DFT results

Calculations on monoclinic C2H4LiO5P(010) (P21/c, monoclinic) (H-terminated, with Li beneath, from the bulk band edges) with HSE06 hybrid DFT yield an IP of 8.03 eV.